{"compound": "SiHCl3 adsorbed on Si-terminated NbSi2(10-12) precovered with 3.9 N(CH3)2 per nm²", "system": "1.53 nm² cell", "method": "RPBE//rev-vdW-DF2", "remark": "the same calculation in rev-vdW-DF2 missed its lab check on clean surfaces; an adsorbed state may be short-lived", "shift in adsorption energy vs. the clean surface (positive if weaker) [eV]": 0.04}
{"compound": "rhombohedral lanthanum aluminate", "space_group": "R-3c, no. 167", "system": "tungsten interstitial defect (W(i)), under the most favourable growth conditions for the dopant, Δμ_W = 0 eV relative to the elemental phase", "method": "r2SCAN with HSE06 band edges", "remark": "a lower state may be missing; an unsure finite-size correction; the guest may have taken a host atom's site; not checked against measurements", "E_form at the VBM (q = +6) [eV]": -6.64, "E_form at the VBM (q = +5) [eV]": -4.49, "defect formation enthalpy with the Fermi energy at midgap [eV]": 8.81}
{"compound": "h-boron nitride", "space_group": "P63/mmc, no. 194", "system": "nitrogen–aluminum defect pair (NB–AlB), at the measured lattice, charge +1, spin 1/2, about C1 symmetry, nucleus: N with 3 B at 1.42 to 1.45 Å, 2.89 Å from the atom with the most spin", "method": "PBEsol on HSE06 geometries", "isotropic ¹⁴N hfcc [MHz]": 0.50, "¹⁴N anisotropic hyperfine constant b (A∥ = a + 2b) [MHz]": 1.79, "¹⁴N nuclear quadrupole coupling constant [MHz]": -0.31, "∫(ρ↑ − ρ↓) dV over the atom's Voronoi cell [electrons]": 0.033}
{"compound": "anatase titanium dioxide", "space_group": "I41/amd, no. 141", "system": "titanium-site vanadium, charge -1, spin 1, about C2v symmetry, nucleus: O with 1 V at 1.93 Å and 2 Ti at 1.94 to 1.95 Å, 1.93 Å from the atom with the most spin", "method": "DD-PBE0 on HSE06 geometries", "isotropic hyperfine interaction with the oxygen-17 nucleus [MHz]": 2.64, "electron–nuclear dipolar coupling constant T for ¹⁷O (A∥ = A_iso + 2T) [MHz]": -1.98, "¹⁷O quadrupole coupling constant [MHz]": -0.76, "∫(ρ↑ − ρ↓) dV over the atom's Voronoi cell [electrons]": -0.006}